* InGa3N4 [P3m1], Al substituting for Ga (site 3 of 3), 1 in 12: PBE lattice constant a 3.296 Å, cell length c 10.80 Å, mean dopant-site bond length (CN = 4) 1.944 Å, relative change in mean atomic volume -0.573 %
* ordered In0.5Ga0.5Sb [P3m1, No. 156]: PBEsol lattice constant a 4.453 Å, cell length c 7.349 Å, calculated density 5.632 g/cm^3, mean NN distance 2.697 Å, closest atom–atom distance 2.657 Å
* ordered Sb2S0.5Te2.5 [P1, No. 1]: PBE+D3(BJ) lattice constant a 4.208 Å, length of lattice vector b 7.278 Å, cell length c 10.19 Å
* HfNbCN [P4/mmm]: PBEsol lattice constant a 3.183 Å, cell length c 4.446 Å, calculated density 10.97 g/cm^3, mean NN distance 2.223 Å, average distance from N to its 6 nearest neighbors 2.241 Å
* Mo2Se3Te [P3m1], Sb substituting for Se (site 3 of 3), under -1.5% of biaxial strain in the (0001) plane, 1 in 12: PBE+D3(BJ) lattice constant a 3.281 Å, cell length c 13.11 Å, mean dopant-site bond length (CN = 3) 2.737 Å, relative change in mean atomic volume 0.481 %
* Ga3AlPAs3 [R3m]: PBEsol lattice constant a 3.966 Å, cell length c 38.88 Å, calculated density 4.626 g/cm^3, mean NN distance 2.413 Å, closest atom–atom distance 2.356 Å
* K3ZnH5 [I4/mcm, No. 140], Sr replacing K (10-fold site), 1 in every 12 substituted: PBEsol lattice constant a 7.216 Å, cell length c 11.17 Å, mean dopant-site bond length (CN = 10) 2.820 Å, relative change in mean atomic volume -1.945 %
* ordered Ge0.5Si2.5N4 [R-3m, No. 166], Al replacing Ge, 1 in every 4 substituted: PBE lattice constant a 5.564 Å, cell length c 13.64 Å, mean dopant-site bond length (CN = 6) 1.965 Å, relative change in mean atomic volume -0.267 %